{"formula": "Ru (ruthenium)", "sg": "#194", "case": "(0001) cleavage with N occupying interstitial sites on the fracture plane, N areal density 3.95 nm⁻², i.e. 1 per 4 in-plane primitive cells, uncharged cell, interlayer spacing 2.13 Å at the cut", "xc": "RPBE on rescaled r²SCAN geometries", "remark": "not checked against measurements", "change in unrelaxed cleavage energy per N atom with respect to the pristine crystal [eV]": -1.94, "σ_max of the rigid traction–separation curve (estimated at the r²SCAN peak position) [GPa]": 32.5, "relative shift of the maximum traction from the pure-crystal value, estimated at the opening of maximum traction in r2SCAN [%]": -6.9}
{"formula": "beta-gallium oxide", "case": "hydrogen interstitial migration, path: the lowest for long-range travel along one line, charge +1", "xc": "r²SCAN", "remark": "not checked against measurements", "minimum eigenvalue of ΔP_ij = P_ij(saddle) − ⟨P_ij(ground state)⟩, averaged over orientations, P being the elastic dipole tensor (positive for expansion) [eV]": -8.0, "middle principal value of the elastic dipole difference between the transition state and the orientational average of the ground state, positive for expansion [eV]": -1.9, "highest principal value of the activation elastic dipole tensor (saddle point minus orientation-averaged ground state, positive for expansion) [eV]": 1.0}
{"formula": "electron-induced gas-phase heterolysis of HSCH2CH2SH to CH2CH2SH⁺ and SH⁻ with rearrangement of the cation", "case": "parent molecule: 1,2-ethanedithiol", "xc": "r²SCAN-D4//ωB97X-D3(BJ)", "remark": "not checked against measurements", "0 K thermochemical limit for the reaction [eV]": 7.48}
{"formula": "amorphous Si3N4 slab bearing 4.3 NH2 and 4.3 NH per square nanometer of surface", "case": "etch step (*N)3SiF + HF(g) → (*N)2SiF2 + *NH (HF breaking the Si-N back bond, with a neighbouring group of the surface as the proton's relay), cleavage of the 1.74 Å bond of the Si initially coordinated by F at 1.61 Å and N at 1.74, 1.74 and 1.75 Å, cell area 1.16 nm²", "xc": "r²SCAN+rVV10", "remark": "one patch of a glass that a learned potential made; one site of one small amorphous model; the saddle covers only a later part of the step; the surface is metastable, as it has a lower form", "lower limit of the transition-state imaginary vibrational frequency [cm^-1]": 1478}
{"formula": "O in place of one Si atom 4.2 Å below the Ru/Si-terminated CsCl-type RuSi(110) surface", "case": "O relaxes off the site", "xc": "rev-vdW-DF2", "remark": "this method missed its lab check on pure metals", "substitution energy of O for Si (O referenced to gas-phase H2O minus H2, Si to solid Si) [eV]": 3.45}
{"formula": "Ge (Fd-3m) with C on 0.781% of the Ge sites (3.4×10²⁰ cm⁻³)", "case": "periodic array of neutral dopants, at the undoped r2SCAN lattice, no spin-orbit coupling, conduction band edge taken at L", "xc": "LAK on r²SCAN geometries", "remark": "not checked against measurements", "calculated intrinsic band gap of the host material [eV]": 0.754}
{"formula": "gaseous RuCpMe", "case": "name: (cyclopentadienyl)(methyl)ruthenium", "xc": "ωB97M-V without VV10//ωB97X-D3(BJ)", "μ [D]": 1.50}
{"formula": "Co(acac)2 adsorbed on Co/Si-terminated CoSi2(110)", "case": "acac: acetylacetonate", "xc": "rev-vdW-DF2", "remark": "this method missed its lab check", "adsorption energy ΔE_ads (exothermic negative) [eV]": -3.08, "formation energy relative to Co(s), CH4(g), H2O(g) and H2(g) [eV]": 8.30}
{"formula": "amorphous multicomponent oxide with In, Ga and Zn cations in a mole ratio of 5:1:6", "case": "Zn atom (neighbours O at 1.95, 1.99, 2.02 and 2.04 Å; nearest metal Ga at 3.11 Å), defect-free, melt-quenched sample 4", "xc": "HSE06 ΔSCF on r²SCAN geometries", "remark": "not checked against measurements; a learned potential made the glass", "XPS chemical shift ΔE_b of the Zn 2p level relative to its mean in the defect-free film [eV]": -0.28}
{"formula": "amorphous multicomponent oxide with In, Ga and Zn cations in a mole ratio of 2:1:2", "case": "O atom (bonded to 2 In and 2 Zn; 2.27 Å from the defect) at an O vacancy holding two H (charge +2; as one H on metal and a hydroxyl; the missing O was bonded to 3 In and 1 Ga; nearest metals Ga at 1.8 Å, In at 2.3 Å, In at 2.5 Å, In at 2.5 Å and Ga at 3.6 Å)", "xc": "LAK on r²SCAN geometries", "remark": "such values missed their lab check; a learned potential made the glass", "C_Q (e²qQ/h) of ¹⁷O [MHz]": -2.84}
{"formula": "one W atom on free-standing monolayer InSe with one Se vacancy in the upper face", "xc": "HSE06+rVV10 on r²SCAN+rVV10 geometries", "remark": "the same calculation in r2SCAN+rVV10 missed its lab check", "binding strength at the deepest site, measured from the isolated atom (positive if bound) [eV]": 5.82, "ΔE_min (ref. adatom on pristine sheet) [eV]": -4.60}
{"formula": "cubic indium phosphide", "sg": "#216", "case": "boron in an interstitial position (B_i), charge state +1, free-carrier scattering neglected", "xc": "r²SCAN + T-matrix and Boltzmann transport", "remark": "this method missed its lab check on dopants that give free carriers; the defect's scattering is probably a little low", "κ_lat(300 K) at a defect concentration of 1×10¹⁷ cm⁻³ [W/m-K]": 63.1, "κ_L at room temperature with 1 × 10¹⁸ defects/cm³ [W/m-K]": 56.4, "lattice thermal conductivity κ_l (300 K, 1e19 defects/cm³) [W/m-K]": 38.2, "κ_ph (T = 300 K, N_def = 1 × 10²⁰ cm⁻³) [W/m-K]": 19.8, "κ_L at room temperature with 1 × 10²¹ defects/cm³ [W/m-K]": 8.90}
{"formula": "gaseous MoCp2F", "case": "name: bis(cyclopentadienyl)fluoromolybdenum", "xc": "r²SCAN-D4//ωB97X-D3(BJ)", "remark": "not checked against measurements", "vertical IP [eV]": 6.13, "IE_ad [eV]": 6.08, "vertical electron affinity EA_v [eV]": 0.36, "EA (adiabatic) [eV]": 0.78, "first VDE of the corresponding monoanion [eV]": 1.04}
{"formula": "(111) facet of Y2O3 in the bixbyite structure, hydroxylated to 3.1 bridging OH per nm²", "case": "C atom (in C2H5S; bonded to 3 H and C) of the adsorbed product of the step OH* + EtSH → SEt* + H2O, areal coverage of 0.52 per square nanometer", "xc": "r²SCAN ΔSCF on r²SCAN+rVV10 geometries", "remark": "its lab check passed, but had no case like this; the product may have lower forms", "BE(C 1s) relative to E_vac of the surface prior to adsorption (single-line experimental calibration) [eV]": 289.40}
{"formula": "neutral Sb atom interacting with a neutral Xe atom in vacuum", "case": "head-on approach along the lowest potential curve found, at the stated c.m. energy", "xc": "scalar-relativistic r²SCAN", "remark": "not checked against measurements", "r_min(E = 1 eV) [Å]": 2.896, "r_min(E = 3 eV) [Å]": 2.368, "r_min(E = 10 eV) [Å]": 1.982, "r_min(E = 30 eV) [Å]": 1.659, "r_min(E = 100 eV) [Å]": 1.307, "r_min(E = 300 eV) [Å]": 1.020}
{"formula": "CuAu-I ordered In0.5Ga0.5As", "case": "vacancy–silicon defect pair (V_Ga–Si_In), ordered alloy, lowest-energy configuration for each charge state", "xc": "HSE06", "remark": "not checked against measurements", "formation energy change ΔE_form of the defect in charge state 0 for a +1.5% hydrostatic change in cell volume [meV]": 116, "E_form(ε_biax = +2%) − E_form(ε_biax = 0), (001) plane, q = 0 [meV]": 33, "strain-induced shift in formation energy for the lowest-energy defect orientation, uniaxial stress along tetragonal [100], -1% strain, q = 0 [meV]": -42, "strain-induced shift in formation energy for the lowest-energy defect orientation, uniaxial stress along tetragonal [100], +1% strain, q = 0 [meV]": 4}